Formula & Symmetry & System & Method & Result \\
\hline
Ac (actinium) & - & (110)-oriented film, about 10 Å thick, with La for the outermost Ac & r2SCAN & work function 2.95 eV \\
MoAl12 & Im-3 & (001) surface, 7.5 Å film & PBEsol & mean distance to the closest neighbouring atom 2.673 Å; distance between the top and bottom atomic planes of the slab 6.293 Å; minimum nearest-neighbour distance 2.641 Å \\